Calculated properties

With r2SCAN+D3(BJ), we obtain for C10H6S2 (P-1) (at 1 GPa) a cell length a of 5.629 Å, a unit-cell edge length b of 7.299 Å, a lattice parameter c of 9.353 Å, a D$_{calc}$ of 1.690 g/cc, a mean nearest-neighbour (NN) spacing of 1.220 Å and a minimum distance from H to its nearest neighbors of 1.076 Å. With GGA-PBEsol, we obtain for the barium scandium gallium oxide BaScGa$_2$O$_6$ (R$\bar{3}$) a near-Fermi-level density of states (DOS, window half-width ≈ 0.2 eV) of 1.261 states/eV per atom. Calculations on the cesium sodium vanadium selenide CsNa$_2$VSe$_4$ (I$\bar{4}$2m) with GGA-PBEsol yield a volume of 30.9 Å^3/atom. With GGA-PBEsol, we obtain for SrBi$_3$Fe$_3$TiO$_{12}$ (R3) a near-Fermi-level density of states (DOS, window half-width ≈ 0.4 eV) of 0.330 states/eV per atom, a spin polarization near the Fermi level of -91.47 % and a largest local magnetic moment (spin contribution) of 3.607 μ_B. With PBEsol+DMFT, we obtain for paramontroseite VO2 (Pnma) (+1% uniaxial strain along [001]) a max. long-lived d moment (PM state) of 0.699 μ_B, a largest instantaneous d-shell moment m$_{inst}$ of 1.586 μ_B and an effective mass enhancement of 2.097. With HSE06+D3, we obtain for C10Cl8 (P21/c) a calculated energy gap of 3.08 eV. With GGA-PBEsol, we obtain for the silver gold cadmium oxide Ag$_3$AuCd$_2$O$_8$ (P$\bar{1}$) (-3.6% biaxial strain in the (010) plane, other dimensions held) (remark: doubtful) a harmonic mean of the directional hole effective masses of 3.666 m_0. With LDA, we obtain for Ca$_2$ZnSeO$_6$ (R$\bar{3}$) a calculated minimum vertical band gap of 1.608 eV. Calculations on Mo3S2Se4 (Cm) (+1.5% biaxial strain in the (001) plane) with r2SCAN+D3(BJ) yield a volume of 20.0 Å^3/atom. With HSE, we obtain for Cs2Rb2KCuP2 (R-3m) a D$_{calc}$ of 3.623 g/cc, a mean nearest-neighbour (NN) spacing of 3.051 Å, a cell length a of 5.992 Å, a lattice parameter c of 26.59 Å and a P-site bond distance averaged over the first neighbor shell of 2.264 Å. With mBEEF, we obtain for LaMnSbO$_6$ (P312) a harmonic mean of the directional hole effective masses of 2.954 m_0 and a largest local magnetic moment (spin contribution) of 2.804 μ_B. With WC, we obtain for LaAgIn$_2$Al intermetallic (I$\bar{4}$m2) a near-Fermi-level density of states (DOS, window half-width ≈ 0.2 eV) of 0.284 states/eV per atom. With GGA-PBEsol, we obtain for Co$_4$Ni$_3$Ag intermetallic (P2/m) a magnetic moment of 1.07 Bohr magnetons per atom. With vdW-DF, we obtain for Ta3NbO10 (Cm) a volume of 14.4 Å^3/atom. With r²SCAN, we obtain for Ba$_2$PdHg$_3$Ga$_4$ intermetallic (P$\bar{4}$m2) a volume of 24.3 Å^3/atom. Calculations on the ruthenium iridium oxide RuIrO$_4$ (Pmn2$_1$) (+1.2% biaxial strain in the (001) plane) with r²SCAN (remark: doubtful: the average over energy may be far from the value at the Fermi level itself, and can even change the other way) yield a near-Fermi-level density of states (DOS, window half-width ≈ 0.4 eV) of 0.475 states/eV per atom.